Simulation summary

With HISS, we obtain for ordered Sn0.5Ge0.5S0.5Se1.5 (space group C2/m, No. 12) a calculated maximum gap around the Fermi energy of 0.833 eV and a calculated HOMO-LUMO gap of 0.833 eV.

With AM05, we obtain for a neutral S_i center in Sn3Ge3STe5 (space group P1, No. 1) (24-atom simulation cell, with respect to the elemental phases) (remark: doubtful: it includes the strain energy of another functional's geometry) an energy of formation of 0.88 eV.